Simulation summary

bare Co(0001) slab, surface Co atom (bonded to 9 Co, and to C of the adsorbate; 0.1 Å above the adsorbate-free surface's top heavy atom; one of 3 alike) beside the adsorbed product of the step InMe3 → InMe2* + Me*, at a coverage of 1.19/nm² / RPBE ΔSCF on r2SCAN+rVV10 geometries (remark: its lab check passed, but had no case like this; its calibration, in a metal, may not carry over; the product may have lower forms; about the mean of a spin-split line) / core-level Co 2p3/2 binding energy (from the Fermi level, calibrated to one measured line) 778.17 eV
clean α-Al2O3(0001), Co atom (in C11H10Co2O5; bonded to 5 C and Co, and to Al of the surface) of the adsorbed product of the step CCTBA → CO* + C11H10Co2O5* (CCTBA dissociates at its Co-C bond), at a coverage of 0.73/nm² / r2SCAN ΔSCF on r2SCAN+rVV10 geometries (remark: its lab check passed, but had no case like this; its calibration, in a metal, may not carry over; the product may have lower forms; less sure for a transition metal in a compound) / core-level Co 2p3/2 binding energy (from the vacuum level of the adsorbate-free surface, calibrated to one measured line) 785.86 eV
clean m-HfO2(001), Co atom (bonded to 7 C, and to 2 Hf of the surface) of intact adsorbed CoCp(CO)2, at a coverage of 0.95/nm² / r2SCAN ΔSCF on r2SCAN+rVV10 geometries (remark: its lab check passed, but had no case like this; the surface is metastable, as it has a lower form; its calibration, in a metal, may not carry over; a bond of the surface opens; less sure for a transition metal in a compound) / core-level Co 2p3/2 binding energy (from the vacuum level of the adsorbate-free surface, calibrated to one measured line) 785.17 eV